We ran PBEsol on Mg2ZrNi4Ge (P4/mmm, #123) and found that its electronic DOS in a window of about ±0.2 eV centered on the Fermi energy is 0.607 states/eV per atom, its Hill shear modulus is 38.22 GPa, its E_VRH is 104.5 GPa, its single-crystal elastic constant C11 is 213.9 GPa, its single-crystal elastic constant C12 is 61.61 GPa and its single-crystal elastic constant C13 is 121.7 GPa.